formula, system, functional, remark, result
La + Hg system (two neutral atoms in free space), "spin treatment: unrestricted, state: lowest found", scalar-relativistic Hartree-Fock, unlike r2SCAN's, Nα − Nβ at R = 0.7 Å 7; Nα − Nβ at R = 0.8 Å 5; Nα − Nβ at R = 1 Å 3; Nα − Nβ at R = 1.1 Å 3; Nα − Nβ at R = 1.3 Å 3; Nα − Nβ at R = 1.4 Å 3
an isolated pair of neutral Y and Pb atoms, "lowest electronic state found, spin-unrestricted", scalar-relativistic ωB97M-V, unlike r2SCAN's, Nα − Nβ at R = 2.6 Å 3
Na + P system (two neutral atoms in free space), "spin treatment: unrestricted, state: lowest found", scalar-relativistic CCSD(T), unlike r2SCAN's, Nα − Nβ at R = 0.15 Å 0.00; Nα − Nβ at R = 1.6 Å 0.00
Br + Ta system (two neutral atoms in free space), "spin treatment: unrestricted, state: lowest found", scalar-relativistic CCSD(T), "less sure, as one determinant describes the pair poorly; unlike r2SCAN's", Nα − Nβ at R = 1.8 Å 2; Nα − Nβ at R = 2 Å 2; Nα − Nβ at R = 2.2 Å 2